DFT results

BaLi3 (Pmmm), on the lattice of BaMg3 by DFT (PBEsol) → Drude plasma energy (mean over directions) 3.636 eV, resistivity times mean free path, ρλ (mean over directions) 15.98 10⁻¹⁶ Ω m²
Al$_3$ScN$_4$ (Pm) by RPA@r²SCAN → formation energy -1.6 eV per atom
Au$_5$Y (F$\bar{4}$3m) by r2SCAN meta-GGA → volume 19 Å³ per atom
Al$_3$Co$_2$Ni (P4/mmm) by HSE12s → density of states within about 0.2 eV of the Fermi level 0.217 states/eV per atom